First-principles data

Q: What does DFT (PBE) give for ScInGaN3 in P3m1?
A: The unit-cell parameter a is 3.428 Å, the c is 8.355 Å, the theoretical density is 5.302 g/cm3, the mean nearest-neighbor separation is 2.048 Å, the minimum first-shell coordination distance d_min of In is 2.137 Å and the maximum first-shell In–neighbour separation r_max is 2.192 Å.

Task: estimate the DFT (r2SCAN) result for SbTe4 in P4/mcc, no. 124 (-2.25% isotropic strain within the (001) plane) (remark: doubtful).
Answer: DOS within ~0.2 eV of E_F 0.275 states/eV per atom